YAl2InN4 (space group P2/m) by PBE -> hole effective mass (harmonic mean over directions) 0.578 m₀
monoclinic Fe2CoNiB4 (space group Pm), +2% biaxial strain in the (001) plane by PBE -> mean atomic volume 8.0 A^3/atom
cubic VAg3 (space group Pm-3m), +1% uniaxial strain along [111], other dimensions held by MACE-MPA-0 (machine-learned potential) -> strain energy 0.650 meV atom⁻¹, σ (uniaxial, tension positive) 1.163 GPa
Mg4S2SeTe (space group P3m1) by PBE -> min. optical phonon freq. at Γ (imag. as negative) 37.28 cm⁻¹, relative permittivity ε_r (electronic contribution, averaged over directions) 4.664, long-wavelength index of refraction (isotropic average) 2.160
orthorhombic Au2In (space group Amm2), -1.5% biaxial strain in the (001) plane by optB88-vdW -> DOS within ~0.2 eV of E_F 0.261 states/eV per atom
rhombohedral CrNbCN (space group R3m) by PBE (remark: doubtful) -> DOS within ~0.2 eV of E_F 0.305 states/eV per atom, spin polarization ratio near the Fermi energy -26.21 %
trigonal CdHgZnTe3 (space group P3m1) by PBE -> bulk modulus B_0 36 GPa
gallium(II) telluride (GaTe), 2D form, +1.5% biaxial strain in its plane by MACE-MPA-0+D3(BJ) (machine-learned potential) (remark: without LO-TO splitting) -> maximum zone-center phonon frequency (no LO-TO splitting) 244 cm⁻¹